Simulation summary

1. 6-atom W cluster on clean TiSi₂(001) in the C54 structure, lowest-energy 3D or upright configuration: r2SCAN+rVV10 (remark: the thin slab distorts; the surface is metastable, as it has a lower form) minimum W–W distance within the cluster 2.45 Å, minimum distance to surface Si atoms 2.42 Å, cluster net charge from Bader analysis -0.75 e, cluster-projected net spin moment, Hirshfeld scheme 0.0 μB, cluster–substrate binding energy excluding the relaxation of the detached cluster (positive = bound) 19.77 eV